r2SCAN+rVV10 predicts that a top Sn atom (originally bonded to 5 O) carrying 1 Me2amd (the surface has 1 H on its O atoms; Me2amd = N,N'-dimethylacetamidinate) on clean rutile SnO2(110) surface (1.29 nm² cell) (remark: sensitive to the slab's thickness) has an atoms-in-molecules (AIM) Bader charge of Sn of 2.56 e, a sum of the Bader charges of the ligands of -0.44 e, an outward shift of the Sn atom of 0.13 Å, a shortest surface bond of the Sn atom of 2.04 Å and a number of surface atoms still bonded to the Sn atom of 5.
DD-r2SCAN gives a defect pair of a H interstitial and B at the Al position in w-AlN (in its lowest form at each charge) (remark: not checked against measurements) a lowest eigenvalue of the elastic dipole tensor in charge state +1, with the Fermi level at the VBM (positive for lattice expansion) of -13.1 eV, an intermediate principal value of the elastic dipole tensor (positive = expansive) for charge state +1, Fermi level at the VBM of -6.6 eV and a most positive principal value of the elastic dipole tensor for charge state +1, Fermi level pinned at the VBM (positive for an expansive defect) of 5.9 eV.
HSE06 on r2SCAN geometries gives an extra Cu atom in amorphous TiO2 (charge +1, mean over cells) (remark: not checked against measurements; a learned potential made the glass) a diffusion barrier for 10 Å of travel starting at the global-minimum site of 1.21 eV.
DFT (r2SCAN) predicts that TiSi2 [Fddd] (C54 structure, axes b < a < c, in shear on (011) along [01-1], other stresses relaxed) has a lowest phonon frequency on a small supercell's q-grid at shear strain γ = 14% (zone-center acoustic modes omitted, negative for an unstable mode) of 2.83 THz and a lowest phonon frequency on a small supercell's q-grid at shear strain γ = 17.5% (zone-center acoustic modes omitted, negative for an unstable mode) of 1.95 THz.
transition-state theory on rev-vdW-DF2//r2SCAN+rVV10 gives the reaction NH2* + phenol → OPh* + NH3 on amorphous Si3N4 with 4.3×10¹⁴ cm⁻² NH2 and 4.3×10¹⁴ cm⁻² NH (1.16 nm² cell, gas at 10 Pa) (remark: not checked against measurements; its edge-sharing tetrahedra may be unusually reactive; one patch of a glass that a learned potential made; the slab has a lower form; with estimated vibrations) an Arrhenius activation energy for product desorption into the gas phase at 250 °C of 0.42 eV and a log10 k_des (k_des in s⁻¹) for the gaseous product at 250 °C of 12.2.
r2SCAN on HSE06 geometries predicts that a defect pair of N at the O position and N at the O position in wurtzite ZnO [P63mc, No. 186] (charge -1, spin 1/2, about Cs symmetry, nucleus: O with 4 Zn at 1.97 to 2.00 Å, 3.25 Å from the atom with the most spin, mean of 2 alike) has an eQV_zz/h at the ¹⁷O nucleus of 0.19 MHz and a site spin magnetisation (Voronoi-cell integration) of 0.017 electrons.
HSE06 on r2SCAN geometries gives a Ga atom (bonded to 5 O; 3.88 Å from the defect) at interstitial H (charge -1; as H on metal; nearest metals Ga at 1.5 Å, In at 3.0 Å, Ga at 3.2 Å, Ga at 3.4 Å and Ga at 3.5 Å) in underdense amorphous InGaZnO4 of density 4.75 g/cm³ (remark: such values missed their lab check; a learned potential made the glass; usually not the lowest form at this charge) a ⁷¹Ga quadrupole coupling constant (C_Q) of -19.3 MHz.
LAK gives Y5Ir3 [P63/mcm, No. 193] (r2SCAN structure) (remark: the structure isn't fully relaxed) an a-axis ρ₀λ figure of merit in the constant-mean-free-path approximation of 36.4 ×10⁻¹⁶ Ω m², a resistivity–mean free path product for transport along c, constant-λ approximation of 24.8 ×10⁻¹⁶ Ω m² and a product of bulk resistivity and electron mean free path ρ0λ (constant λ, conductivity averaged over directions) of 31.5 ×10⁻¹⁶ Ω m².
PBEsol on r2SCAN geometries predicts that W at the Cu position in CuAl2 [I4/mcm, No. 140] (remark: not checked against measurements) has a heat of solution of tungsten (references: bulk W and bulk Cu) of 1.78 eV.
rev-vdW-DF2//r2SCAN+rVV10 predicts that an inhibitor layer of 1-hexyne (bound by BuCCH + OH* → C6H9* + H2O) on non-crystalline HfO2 with 6.7 surface OH groups per square nanometer (1.19 nm² cell) (remark: r2SCAN+rVV10 missed its lab check on layers' densities and losses; one patch of a glass that a learned potential made) has a reaction energy per additional molecule on increasing the coverage from 0 to 0.8 nm⁻² of 0.45 eV, a reaction energy per additional molecule on increasing the coverage from 0.8 to 1.7 nm⁻² of 0.73 eV, a reaction energy per additional molecule on increasing the coverage from 1.7 to 2.5 nm⁻² of 0.66 eV, a reaction energy per additional molecule on increasing the coverage from 2.5 to 3.3 nm⁻² of 0.75 eV and a reaction energy per additional molecule on increasing the coverage from 3.3 to 4.2 nm⁻² of 0.99 eV.
DFT (r2SCAN) gives InP [F-43m, No. 216] (in shear on (001) along [110], other stresses relaxed) a strain energy at 1.4% shear strain of 0.7 meV per atom, a strain energy at 3.5% shear strain of 4.5 meV per atom, a strain energy at 7% shear strain of 18.0 meV per atom, a strain energy at 10.5% shear strain of 40.1 meV per atom, a strain energy at 14% shear strain of 70.6 meV per atom and a strain energy at 17.5% shear strain of 108.7 meV per atom.
PBE0-D3(BJ)//ωB97X-D3(BJ) gives gaseous CH2FCHF (name: 1,2-difluoroethyl radical) an IP_ad of 8.52 eV.